First-principles data

r²SCAN predicts that a Zn atom (bonded to 4 O; 3.67 Å from the defect) (the higher in coupling of 2 such) at interstitial H (charge -1; as H on metal; nearest metals Zn at 1.7 Å, Zn at 1.9 Å, Zn at 2.0 Å, Zn at 3.1 Å and Zn at 3.4 Å) in a-InGaZnO (In:Ga:Zn = 1:3:6) (remark: such values missed their lab check; a learned potential made the glass; usually not the lowest form at this charge; includes a lasting rearrangement of the glass) has a quadrupole coupling C_Q of ⁶⁷Zn of 18.9 MHz and a field-gradient asymmetry η of 0.33.

HSE06-D3(BJ) predicts that the band of the symmetric Si-C stretch of CH3 bonded to Si (mixed with the symmetric Si-O stretch of O bonded to two Si; one mode per cell) at the reacting site after the step O-H* + SiMe3(NMe2) → O-SiMe3* + HNMe2 on alpha-quartz SiO2(10-10) carrying 7.6 vicinal silanols per square nanometre (1.3 nm² per periodic cell) (remark: the product may have lower forms) has a mean length of the stretching bonds of 1.856 Å.

r²SCAN+rVV10 on rescaled r²SCAN geometries predicts that interstitial Cl in MoP [P-6m2] (under 1 bar of Cl2, if no compound forms) (remark: not checked against measurements) has a log10 of the solubility in Cl atoms per host atom (100 °C) of -90.9, a log10 of the solubility in Cl atoms per host atom (400 °C) of -52.8 and a log10 of the solubility in Cl atoms per host atom (800 °C) of -35.1.

r²SCAN+rVV10 predicts that a Cl atom (bonded to Si; accepting an H bond from O) of intact adsorbed SiCl4 on OH-terminated m-ZrO2(-111) (4.5 bridging OH nm⁻²) (at a coverage of 0.75/nm²) (remark: partly dissociated, with a bond stretched by over 18%; a bond of the surface opens) has a bond length Cl-Si of 2.19 Å, a hydrogen-bond length from H to its acceptor (accepted from O) of 2.05 Å and a height above the adsorbate-free surface's top heavy atom of 1.4 Å.

transition-state theory on HSE06-D3(BJ)//r²SCAN+rVV10 gives the reaction O-H* + AlMe2(OiPr) → O-AlMe(OiPr)* + CH4 (first ligand exchange) on Ge(100)-(2×1), with one OH and one H on each dimer, and every OH on the same side of the row (1.28 nm² cell) (remark: r2SCAN+rVV10 missed its lab check on barriers) a log10 of the rate constant of crossing the barrier in s⁻¹ (from the adsorbed state, 100 °C) of 1.7, a log10 of the rate constant of crossing the barrier in s⁻¹ (from the adsorbed state, 200 °C) of 4.2, a log10 of the rate constant of crossing the barrier in s⁻¹ (from the adsorbed state, 300 °C) of 5.8 and a log10 of the rate constant of crossing the barrier in s⁻¹ (from the adsorbed state, 400 °C) of 6.9.

optB86b-vdW on r²SCAN geometries gives Pt on V's site in VN [P-6m2] (remark: not checked against measurements) a solution energy (against bulk Pt and bulk V) of 6.10 eV.

DD-PBE0 on HSE06 geometries predicts that Rh replacing Si (Rh_Si) in β-trisilicon tetranitride [P6_3/m] (charge -1, spin 1, about C1 symmetry, nucleus: Si with 4 N at 1.66 to 1.75 Å, 3.11 Å from the atom with the most spin) (remark: the isotropic part lacks core polarization) has an isotropic ²⁹Si hyperfine coupling a of -6.30 MHz and an axial ²⁹Si hyperfine coupling b (A∥ = a + 2b) of 0.59 MHz.

G0W0@ωB97X-D3(BJ)//ωB97X-D3(BJ) gives gaseous Ge(OH)(iPr-amd) (name: (N,N'-diisopropylacetamidinato)(hydroxo)germanium) (remark: not checked against measurements) a binding energy of occupied level 21 (counted from the highest, with levels of like energy grouped) of 20.4 eV, a binding energy of occupied level 22 (counted from the highest, with levels of like energy grouped) of 22.5 eV, a binding energy of occupied level 23 (counted from the highest, with levels of like energy grouped) of 23.7 eV, a binding energy of occupied level 24 (counted from the highest, with levels of like energy grouped) of 23.8 eV, a binding energy of occupied level 25 (counted from the highest, with levels of like energy grouped) of 25.2 eV and a binding energy of occupied level 26 (counted from the highest, with levels of like energy grouped) of 27.0 eV.